* Ca3Sr (Pm-3m), Va_Sr⁰, periodic cell with 32 atoms: r2SCAN meta-GGA mean outward NN displacement Δr around the defect -0.040 Å, max. displacement of host atoms 0.040 Å
* GeSb2Se4 (R3m), nanosheet, 1 monolayer: DFT-LDA energy of cleavage 0.35 J m-2
* hexagonal lanthanum sesquioxide (P-3m1), Ce_La, 1 in every 12 substituted: AM05+U total magnetic moment per cell 1 Bohr magnetons, largest local magnetic moment (spin contribution) 0.980 Bohr magnetons
* In5P4As (R3m): r2SCAN meta-GGA cell volume per atom 26.3 A^3/atom